adsorbate-free InP(110), reaction PH2C(CH3)3(g) → PHC(CH3)3* + H* (dissociative adsorption; PHC(CH3)3 goes to the In atom and H to the P atom) at two top atoms that surface each other across a trough (bare In and bare P), in-plane supercell area of 1.47 nm²; r2SCAN+rVV10 (remark: charges from the smooth valence density); effective Bader charge at the TS geometry of the In atom taking part in the reaction: 0.88 e; effective Bader charge at the TS geometry of the H atom taking part in the reaction: 0.01 e
bare bixbyite In2O3(111), etch step CF4(g) → CF3 (on 1 O) + F (on 2 In) (CF4 breaking its C-F bond), 1.78 nm² cell; r2SCAN+rVV10 (remark: charges from the smooth valence density); atoms-in-molecules charge on the reacting indium atom in the transition structure: 1.96 e; atoms-in-molecules charge on the reacting oxygen atom in the transition structure: -1.12 e; atoms-in-molecules charge on the reacting carbon atom in the transition structure: 2.34 e; atoms-in-molecules charge on the reacting fluorine atom in the transition structure: -0.66 e